Simulation summary

r2SCAN+D3(BJ) run on AuInSn2 in P-3m1 (remark: doubtful: it includes the strain energy of another functional's geometry) finished: formation energy from the elements = -0.05 eV per atom
GGA-PBE run on ScAlAs2 in I41/amd finished: formation energy from the elements = -0.69 eV per atom
r²SCAN run on PbGeBiAs in R3m, No. 160 (remark: doubtful: it includes the strain energy of another functional's geometry) finished: formation energy from the elements = 0.05 eV per atom
PBE+U run on LiHoMn2F8 in I422, No. 97 finished: formation energy from the elements = -3.46 eV per atom
rSCAN run on TaTiW2 in Pmmm, No. 47 (remark: doubtful: it includes the strain energy of another functional's geometry) finished: formation energy from the elements = 0.00 eV per atom
GGA-PBE run on ordered Sn0.5Ge0.5Se in P4mm, No. 99 (remark: doubtful: it includes the strain energy of another functional's geometry) finished: formation energy from the elements = -0.14 eV per atom
TPSS run on CdInNH2 in P-6m2, No. 187 (remark: doubtful: it includes the strain energy of another functional's geometry) finished: formation energy from the elements = 0.80 eV per atom
LDA run on Ge2Al2S5 in P-3m1, No. 164 finished: formation energy from the elements = -0.79 eV per atom
GGA-PBE run on YIn2GaSb4 in Pmm2, No. 25 finished: formation energy from the elements = -0.19 eV per atom
GGA-PBE run on Sr2CoAg in Pnma finished: formation energy from the elements = 0.12 eV per atom
RPBE run on ordered Zr0.5Hf0.5Si in Pmmm, No. 47 finished: formation energy from the elements = -0.49 eV per atom
GGA-PBE run on SrAl2TiO6 in R32 finished: formation energy from the elements = -2.80 eV per atom
PET-OMat-S (machine-learned potential) run on TaNbC2 in P-3m1 finished: formation energy from the elements = -0.58 eV per atom
PET-OMat-S (machine-learned potential) run on CsY2CAs in P4mm, No. 99 finished: formation energy from the elements = -0.38 eV per atom
WC run on copper gallium sulfide in Ama2, No. 40 finished: formation energy from the elements = -0.62 eV per atom
SCAN run on TaMoSe2Te2 in P-6m2, No. 187 (remark: doubtful: it includes the strain energy of another functional's geometry) finished: formation energy from the elements = -0.42 eV per atom